According to PBEsol+D3, GaIn₃TeSeS₂ [Pm, no. 6] (superlattice period 1 + 1) (remark: doubtful: it includes the strain energy of another functional's geometry) has a formation energy per atom of -0.49 eV/atom. At the HSE06 level, LiSrSbTe₃ [P2₁/m, no. 11] shows a density ρ of 5.197 g cm⁻³, a ⟨d_NN⟩ of 2.928 Å, a unit-cell parameter a of 9.187 Å, a lattice parameter b of 4.428 Å, a c of 9.697 Å and an angle between the a and c axes of the conventional cell of 104.0 °. According to r2SCAN, SnCoCuAu [Pmmm, no. 47] has a formation energy per atom of 0.17 eV/atom. At the r2SCAN level, GaAlAu₂Ba [P2₁/m, no. 11] (superlattice period 2 + 2) shows an average volume per atom of 22.8 Å³ per atom. At the PET-OMAD-S (machine-learned potential) level, Bi₂Cd₂SrBaH₂ [P4mm, no. 99] (superlattice period 1 + 1) shows an average volume per atom of 23.9 Å³ per atom. According to PBEsol, CaSrO₂ [P3̄m1, no. 164] (superlattice period 3 + 3) has a θ_D from elastic constants of 521.8 K. According to PBEsol, PdCoLa₂Ge₄Si₂ [P4mm, no. 99] (superlattice period 2 + 2) has a near-Fermi-level density of states (DOS, window half-width ≈ 0.4 eV) of 0.343 states/eV per atom. At the PBEsol level, Ga₂NdSb [P4/mmm, no. 123] shows a net magnetization of 0.84 μB per atom. At the r2SCAN level, Ni₃Ti₂ [I4/mmm, no. 139] shows a theoretical band gap of 0.00 eV. At the HSE06 level, tetragonal zircon bismuth orthovanadate [I4₁/amd, no. 141] shows a theoretical band gap of 3.86 eV. At the PET-OMat-S (machine-learned potential) level, Mg₄CaBaSb₄ [Cmmm, no. 65] (superlattice period 1 + 1) shows an average volume per atom of 29.9 Å³ per atom. At the HSE06 level, InNi₂Y [Pmma, no. 51] shows a theoretical band gap of 0.00 eV.